formula	space group	system	method	remark	O 1s core-level shift relative to the same site in the perfect crystal [eV]	O 1s core-level shift with respect to the site-averaged pristine bulk value [eV]	initial-state term of ΔEB(O 1s) (defective minus perfect crystal, same site) [eV]	final-state relaxation contribution to the O 1s BE shift from the perfect-lattice value at the same site [eV]
InGaZnO4	P2/m	Ga-site vacancy paired with Mg on the Zn site, Ga and Zn ordered in rows, charge -3, atom: O with 1 Ga at 1.86 Å, 1 Mg at 1.96 Å, 1 Zn at 1.96 Å and 1 In at 2.42 Å, 2.0 Å from the defect	r2SCAN ΔSCF	such values missed their lab check	-1.68	-1.61	-1.82	0.14